volume diffusion of tin in iridium was studied in RPBE (remark: the same calculation in r2SCAN missed its lab check), where its ΔE_sub of Sn relative to the most stable Sn state there equals 0.00 eV and its relative stability of the Sn_Ir–V_Ir pair (energy above the most stable Sn state there) equals 1.12 eV.